Simulation summary

tetragonal YInSn2 (space group P4/mmm, no. 123) was studied in r²SCAN, where its compression modulus equals 63 GPa.

Within r²SCAN, Hf2MoB2 (space group P4/mbm) is found to have an interband imaginary permittivity ε″ at 0.5 eV of 45, an interband imaginary permittivity ε″ at 0.75 eV of 36, an interband imaginary permittivity ε″ at 1 eV of 31, an interband imaginary permittivity ε″ at 1.25 eV of 28, an interband imaginary permittivity ε″ at 1.5 eV of 20 and an interband imaginary permittivity ε″ at 2 eV of 13.

monoclinic Sr6Gd2Al4O15 (space group C2, no. 5) was studied in r²SCAN, where its energy above the convex hull equals 2 meV per atom, its cohesive energy equals 6.11 eV per atom and its density equals 5.01 g/cm³.

monoclinic Ti4Rh2Pd3 (space group C2/m, no. 12) was studied in r²SCAN, where its mean Bader atomic volume of titanium equals 10.0 Å3, its mean Bader atomic volume of rhodium equals 19.7 Å3 and its mean Bader atomic volume of palladium equals 18.7 Å3.

Within r²SCAN, tetragonal CrPdAu6 (space group P4/mmm, no. 123) is found to have a Fermi-level DOS including spin-orbit effects of 0.35 per eV per atom.

AcFePoO6 (space group P-31c) was studied in r²SCAN+U, where its average iron spin moment with its induced spin polarisation included equals 5 μ_B.

La2Zn (space group I4/mmm) was studied in r²SCAN, where its magnetization M equals 0.31 μB/atom.

Within r²SCAN+rVV10, triclinic C10H11BrN4 (space group P-1, no. 2) is found to have a formation enthalpy of 0.00 eV per atom.

rhombohedral Cs2PbNb6Cl18 (space group R-3, no. 148) was studied in r²SCAN+rVV10, where its in-plane (ab) electron effective mass equals 18 m₀ and its electron effective mass m_e* along the c direction equals 26 m₀.

triclinic C10H10Cl6OZr (space group P-1, no. 2) was studied in r²SCAN+rVV10 shifted to the HSE06 gap, where its refractive index n at 46° from [010] (λ = 589 nm) equals 1.74, its index of refraction at 42° to the a-axis for a wavelength of 589 nm equals 1.88 and its 589 nm refractive index for polarization 12° off the c-axis equals 1.98.

tetragonal Sr2PdAg3Zn4 (space group P-4m2, no. 115) was studied in r²SCAN, where its spectral width of the hyperbolic regime equals 0.00 eV and its interband ε_2 averaged over 800–2500 nm equals 40.

Within r²SCAN, TiNbPtAl (space group Pmmm) is found to have a spectral width of the hyperbolic regime of 0.00 eV and an interband ε_2 averaged over 800–2500 nm of 44.

tetragonal Y5Mg4Ga (space group P4/mmm, no. 123) was studied in r²SCAN, where its average Y Bader charge equals 1.10 e, its average Mg Bader charge equals -0.89 e and its average Ga Bader charge equals -1.95 e.

Within r²SCAN, Ca2Co4Ge3P (space group P4mm) is found to have a P 3p orbital occupancy per atom of 3.9 and a mean energy of the filled phosphorus 3p states measured from the Fermi level of -4.61 eV.

orthorhombic Hf3TiN2 (space group Amm2, no. 38) was studied in r²SCAN, where its interband ε_2 averaged over 800–2500 nm equals 22.

La2Ag2Ga3 (space group C2/m) was studied in r²SCAN, where its shear modulus μ equals 28.5 GPa, its tensile modulus equals 74.9 GPa, its Poisson's ratio ν equals 0.31, its density equals 7.46 g/cm³, its bulk modulus B equals 63.6 GPa and its elastic anisotropy (universal index) equals 1.3.

tetragonal Ca2AgAu3Ge4 (space group P-4m2, no. 115) was studied in r²SCAN, where its formation enthalpy equals -0.41 eV per atom.

Within r²SCAN+rVV10, monoclinic C10H8Ag3ClN2O4S2 (space group C2/c, no. 15) is found to have an elastic stiffness constant C46 of 1.2 GPa.

rhombohedral La3Pd8Ag (space group R3m, no. 160) was studied in r²SCAN, where its density of states at the Fermi energy equals 0.33 per eV per atom.

Within r²SCAN, novgorodovaite (Ca2(C2O4)Cl2·2H2O) is found to have an absolute value of the nuclear quadrupole coupling constant of hydrogen of 0.245 MHz, a highest ν_NQR(H) of 0.190 MHz, an electric field gradient (EFG) V_zz at carbon nuclei of 3.80 ×10²¹ V/m², an asymmetry parameter η of the C EFG tensor of 0.31, an electric field gradient (EFG) V_zz at chlorine nuclei of 1.98 ×10²¹ V/m² and an asymmetry parameter η of the Cl EFG tensor of 0.88.

Within r²SCAN+rVV10, NaCdSbTe3 (space group P21/m) is found to have a mean Bader atomic volume of sodium of 11.2 Å3, a mean Bader atomic volume of cadmium of 22.0 Å3, a mean Bader atomic volume of antimony of 25.5 Å3 and a mean Bader atomic volume of tellurium of 45.2 Å3.

orthorhombic CaSi (calcium monosilicide) (space group P212121, no. 19) was studied in r²SCAN, where its shortest Si–Si bond length equals 2.45 Å and its NN Ca–Si separation equals 2.97 Å.

Within r²SCAN, triclinic Mn2Fe5 (space group P-1, no. 2) is found to have a shear modulus μ of 59.7 GPa, a tensile modulus of 154 GPa, a Poisson's ratio ν of 0.29, a density of 7.46 g/cm³, a bulk modulus B of 121 GPa and an elastic anisotropy (universal index) of 3.0.

monoclinic La2FeSn2 (space group C2/m, no. 12) was studied in r²SCAN, where its electric field gradient (EFG) V_zz at iron nuclei equals 2.31 ×10²¹ V/m² and its asymmetry parameter η of the Fe EFG tensor equals 0.32.